DFT results

Within RPA@r2SCAN, NbH (niobium monohydride) [Cccm] is found to have a ΔH_f of -0.23 eV per atom.
Al5P4As [I-4m2] was studied in WC (remark: doubtful: it includes the strain energy of another functional's geometry), where its ΔH_f equals -0.57 eV per atom.
Within SCAN+rVV10, Sn₅Se₃Te₂ [Immm] is found to have a ΔH_f of -0.29 eV per atom.
Within PET-OMat-S (machine-learned potential), AuCuPd₂Ba₄P₄ [Imm2] is found to have a ΔH_f of -0.88 eV per atom.
TlKO₂ [R3m] was studied in RPA@r2SCAN, where its ΔH_f equals -1.18 eV per atom.
Within LDA, ZnMg₅O₆ [P3̄m1] (remark: doubtful: it includes the strain energy of another functional's geometry) is found to have a ΔH_f of -2.83 eV per atom.
Pt₄Te₄SSe₃ [Cm] was studied in rVV10, where its ΔH_f equals -0.34 eV per atom.
Within optB88-vdW, LuYTl2Te3S [Pm] (remark: doubtful: it includes the strain energy of another functional's geometry) is found to have a ΔH_f of -1.20 eV per atom.
Within r2SCAN+D3(BJ)-ATM, Fr2NaGaCl3F3 [Fmm2] is found to have a ΔH_f of -2.44 eV per atom.
Within PET-MAD-S 1.6 (machine-learned potential), TiWC [P3̄m1] is found to have a ΔH_f of -0.52 eV per atom.
SnAu₂MgSr [I4̄m2] was studied in SevenNet-0 (machine-learned potential), where its ΔH_f equals -0.65 eV per atom.
Sc₄S₇O [Cm] was studied in PBEsol, where its ΔH_f equals -1.72 eV per atom.
Within OFR2, ScY₂ZnC [P4/mmm] is found to have a ΔH_f of -0.42 eV per atom.
YMgCa₂ [P4mm] was studied in PBEsol, where its ΔH_f equals 0.01 eV per atom.
Within PET-MAD-S 1.6 (machine-learned potential), Ga₂KF₇ [Cmmm] is found to have a ΔH_f of -2.91 eV per atom.
Within PET-OMat-S (machine-learned potential), ZnCd₃S₂Te₂ [R3m] is found to have a ΔH_f of -0.54 eV per atom.